{"compound": "Hf₆FeGa₂", "space_group": "P6̄2m, No. 189", "system": "at a pressure of 8 GPa", "method": "DFT-PBEsol", "density of states N(E) averaged over approximately EF ± 0.2 eV [states/eV per atom]": 0.991}
{"compound": "C₉H₄Cl₃IO", "space_group": "P1̄, No. 2", "system": "at a pressure of 6 GPa", "method": "DFT (LDA)", "hole eff. mass (directional harmonic avg.) [m0]": 2.009}
{"compound": "CuAlTiSe₄", "space_group": "I4̄, No. 82", "method": "optB88-vdW", "V/N [Å³ per atom]": 25}
{"compound": "InSeCl₇", "space_group": "P1, No. 1", "system": "at a pressure of 3 GPa", "method": "r2SCAN+D3(BJ)", "V/N [Å³ per atom]": 24}
{"compound": "Li₃NbS₃Se", "space_group": "R3m, No. 160", "method": "DFT-r2SCAN", "effective mass of electrons [m0]": 1.83}
{"compound": "A15 V3Pd", "space_group": "Pm-3n", "system": "+2.4% shear strain between [110] and [001]", "method": "DFT-r2SCAN", "mean nearest-neighbour (NN) spacing [Å]": 2.458, "shortest V–neighbor distance in the first coordination shell [Å]": 2.391, "maximum first-shell bond length around vanadium [Å]": 2.971}
{"compound": "CaMgZn₂Se₄", "space_group": "Pm, No. 6", "method": "DFT-r2SCAN", "V/N [Å³ per atom]": 26}
{"compound": "ZrRu₂N", "space_group": "P4/nmm, No. 129", "method": "DFT-r2SCAN", "density of states N(E) averaged over approximately EF ± 0.2 eV [states/eV per atom]": 0.709, "spin polarization P close to the Fermi level [%]": -19.05, "largest single-site spin moment (m_max) [μB]": 0.957}
{"compound": "MgHg₂Zn₃Te₆", "space_group": "Pmm2, No. 25", "system": "at a pressure of 3 GPa", "method": "HLE17", "hole eff. mass (directional harmonic avg.) [m0]": 0.277}
{"compound": "TiTa₂Mo₆", "space_group": "P3̄1m, No. 162", "method": "EAM (force field)", "V/N [Å³ per atom]": 16}
{"compound": "TaZn₇", "space_group": "Fm3̄m, No. 225", "method": "HSEsol", "density of states N(E) averaged over approximately EF ± 0.2 eV [states/eV per atom]": 0.178}
{"compound": "Ti6Ga2Se", "space_group": "Fm-3m", "method": "DFT-HSE06", "remark": "doubtful: the gap is so narrow that the bands may be crossed or inverted", "calculated minimum direct energy gap [eV]": 0.083}
{"compound": "ZrScAg₈", "space_group": "C2/m, No. 12", "method": "DFT-r2SCAN", "remark": "without LO-TO splitting", "highest optical phonon frequency at Γ [cm-1]": 242}
{"compound": "GdZnSi", "space_group": "P6̄m2, No. 187", "method": "DFT-PBEsol", "heat of formation [eV per atom]": -0.7}
{"compound": "Sn₆S₂PoTe₃", "space_group": "C2/m, No. 12", "system": "+2.25% uniaxial strain parallel to [010]", "method": "SOGGA", "calculated bandgap energy [eV]": 0.0}
{"compound": "Ag2HgBr2I2", "space_group": "P1", "method": "DFT-HSE06", "bulk elastic modulus [GPa]": 11}